{"formula": "single S atom inserted into amorphous Ti₃₅Si₂₂N₄₃", "case": "ensemble average over cells", "xc": "r2SCAN meta-GGA", "remark": "not checked against measurements; the glass itself settled at a saddle, which makes this unsure; a learned potential made the glass", "zero-point correction to the activation energy of permeation (from triplet S2 gas) [eV]": 0.02}